DFT results

crystal & symmetry & case & functional & remark & result \\
\hline
zinc-blende Ge$_{0.5}$Si$_{0.5}$ & - & Ru replacing Si, ordered model, charge q = 0 & HSE06 hybrid DFT & from a small supercell, whose images affect the defect strongly & on-site force constant of Ru (in any direction) 16.9 eV/Å² \\
wurtzite GaN & P63mc & Ru on Ga's site, charge +1 & HSE06 hybrid DFT & from a small supercell, whose images affect the defect strongly & on-site force constant of Ru (softest direction) 19.1 eV/Å²; on-site force constant of Ru (intermediate direction) 22.3 eV/Å²; on-site force constant of Ru (stiffest direction) 22.3 eV/Å² \\
c-BAs & - & Ru replacing B, defect charge of +1 & DFT (PBEsol) & from a small supercell, whose images affect the defect strongly & on-site force constant of Ru (in any direction) 23.1 eV/Å² \\
ZB GaAs & - & Ru replacing Ga, defect charge of +1 & HSE06 hybrid DFT & from a small supercell, whose images affect the defect strongly & on-site force constant of Ru (in any direction) 17.0 eV/Å² \\
c-BN & - & Ru replacing B, defect charge of +1 & r2SCAN meta-GGA & - & on-site force constant of Ru (in any direction) 37.9 eV/Å² \\